Calculated properties

| crystal | symmetry | case | theory | result |
|---|---|---|---|---|
| Ag3Pt2 | I4/mmm | in the unit cell of Pt2Pd3 | HSE06 | mean density of states in a window of roughly ±0.2 eV centred on EF 0.298 states/eV per atom |
| P5Rh5Ta4 | I-4 | at a pressure of 4 GPa | PET-OMat-S (machine-learned potential) | volume per atom 17.3 Å^3/atom |